Computed values

[PBE] ordered NiSe0.5S0.5 (P-6m2): formation energy from the elements = -0.2 eV atom⁻¹
[PBE] Ti3Co3SiGe2 (P-6): total magnetic moment per atom = 0.1 Bohr magnetons per atom